First-principles data

According to r2SCAN+rVV10, the (101) L10-ordered MnGa surface has a surface energy of 1.40 J/m².

According to DFT (r2SCAN), the (310) A15 Mo3Ga surface [Pm-3n, #223] has a surface energy of 2.93 J/m².

According to DFT (r2SCAN), the (110) Y4ThN5 surface [I4/mmm, #139] has a surface energy of 1.08 J/m².

At the DFT (r2SCAN) level, the (201) Cd2Sn2SbP3 surface [C2, #5] shows a surface energy of 0.58 J/m².